Calculated properties

YZr2Al (space group P4/mmm)
functional: SevenNet-l3i5 (machine-learned potential)
bulk elastic modulus: 72 GPa

Cs3RbLi2P2 (space group Pm)
functional: PBEsol
bulk elastic modulus: 16 GPa